Simulation summary

According to LDA, rhombohedral LaIr (R-3m) (remark: doubtful) has a Fermi velocity averaged over the Fermi surface of 2.344 10⁵ m/s.